First-principles data

low-density a-InGaZnO4 model with ρ = 4.75 g·cm⁻³, O atom (bonded to 2 In, 1 Ga and 1 Zn; 2.34 Å from the defect) at an O vacancy (charge +2; the missing O was bonded to 3 In; nearest metals In at 2.3 Å, In at 2.5 Å, In at 2.7 Å, Ga at 3.2 Å and Ga at 3.6 Å) by HSE06 on r²SCAN geometries (remark: such values missed their lab check; a learned potential made the glass) => ¹⁷O quadrupolar coupling constant C_Q 2.01 MHz